Calculated properties

| Crystal | Symmetry | System | measured | Method | Remark | Result |
|---|---|---|---|---|---|---|
| (101)-oriented Pt$_{5}$PdCu$_{4}$ surface | P4/mmm, no. 123 | film thickness 10.8 Å | - | DFT-PBEsol | - | surface energy 2.13 J/m² |
| Y$_{3}$Ni$_{2}$AuIn$_{3}$ | P-62m, no. 189 | - | - | DFT-r2SCAN | - | volume 21.1 Å³ per atom |
| Ti$_{2}$PBi | P6$_{3}$/mmc, no. 194 | neutral phosphorus-on-bismuth antisite, simulation box of 32 atoms | - | DFT-PBEsol | - | density of states within about 0.4 eV of the Fermi level 0.572 states/eV per atom |
| (100)-oriented MgPtGa$_{3}$ surface | I4mm, no. 107 | film thickness 7.6 Å | - | WC | - | work function 3.84 eV |
| VNi | P4/nmm, no. 129 | - | - | DFT-PBEsol | - | volume 11.6 Å³ per atom |
| Ca$_{3}$N$_{2}$ (calcium nitride) | P-3m1, no. 164 | (10-11)-oriented surface, film thickness 14.8 Å | bulk Ca3N2 (α, anti-bixbyite, Ia-3): band gap 1.55 eV | DFT-HSE06 | - | computed band gap 1.58 eV |
| Cu2O | Pn-3m | (311) surface, 3.8 Å film | bulk Cu2O (Pn-3m): band gap 2.1 eV (298 K) | DFT-HSE06 | - | computed band gap 1.55 eV |
| LaScHfPt$_{2}$ | I-4m2, no. 119 | - | - | r2SCAN+SOC | - | density of states within about 0.4 eV of the Fermi level 0.824 states/eV per atom |
| CaMn2NAs | Cmcm | neutral As-on-N antisite, 30-atom cell, from the pure elements | - | DFT-HSE06 | doubtful: it includes the strain energy of another functional's geometry | formation energy 1.49 eV |
| (10-10)-oriented Mg$_{4}$IrRh$_{3}$ surface | R-3m, no. 166 | film thickness 3.8 Å | - | DFT-r2SCAN | - | mean distance to the nearest neighbour 2.532 Å; distance between the film's outermost nuclei 3.596 Å; shortest distance between two atoms 2.486 Å |
| Ca3InO | P63/mmc | - | - | DFT-HSE06 | doubtful: it includes the strain energy of another functional's geometry | formation energy -1.40 eV per atom |
| Ti5Nb | Amm2 | (010) surface, 9.8 Å film | - | DFT-HSE06 | - | density of states within about 0.2 eV of the Fermi level 0.704 states/eV per atom |
| GaAl3P3As | - | (11-20) film, about 10 Å thick (on the ordered crystal's own axes), with N for the outermost As | - | HISS+SOC | - | ionization potential 6.28 eV |
| ZrTiTe$_{4}$ | P2/m, no. 10 | sodium on the zirconium site, 1-in-4 replacement | - | DFT-HSE06 | - | density of states within about 0.4 eV of the Fermi level 0.311 states/eV per atom |
| (010)-oriented SrLa$_{5}$Au$_{6}$ surface | Cmmm, no. 65 | film thickness 7.9 Å | - | SG4 | doubtful: it includes the strain energy of another functional's geometry | surface energy 0.90 J/m² |
| Ag$_{5}$Cu$_{4}$ | P-3m1, no. 164 | neutral copper-site vacancy (next to 3 Ag and 9 Cu), simulation box of 36 atoms | - | DFT-r2SCAN | - | mean outward shift of the defect site's first shell of neighbours -0.036 Å; largest shift of a host atom 0.084 Å |
| SrAu$_{2}$AgZn$_{2}$ | P-3m1, no. 164 | - | - | vdW-DF2 | doubtful | density of states within about 0.4 eV of the Fermi level 0.393 states/eV per atom |
| ScGeBiTe$_{4}$ | R3m, no. 160 | - | - | DFT-HSE06 | - | computed smallest direct gap 1.120 eV |
| In$_{4}$NP$_{2}$As | Amm2, no. 38 | neutral phosphorus-on-nitrogen antisite, 32-atom simulation cell, with respect to the elemental phases | - | DFT-r2SCAN | - | formation energy -1.68 eV |
| Na2AgP | Cmcm | K substituting for Na, 1 in 16 | - | DFT (LDA) | doubtful: it includes the strain energy of another functional's geometry | substitution energy 0.20 eV |
| LaNi$_{8}$P$_{2}$ | C2/m, no. 12 | neutral nickel-site vacancy (next to 9 Ni and 1 P), 33-atom simulation cell, with respect to the elemental phases | - | DFT-r2SCAN | - | formation energy 1.43 eV |
| (100)-oriented CoPt$_{4}$Ni$_{4}$ surface | I4/mmm, no. 139 | film thickness 15.8 Å | - | DFT-PBEsol | - | net magnetic moment 0.70 μB per atom |
| Ca2In2Bi3 | C2/m | - | - | DFT-r2SCAN | - | formation energy -0.51 eV per atom |
| La$_{3}$Pd$_{3}$Ge | Imm2, no. 44 | - | - | DFT-PBEsol | - | formation energy -0.81 eV per atom |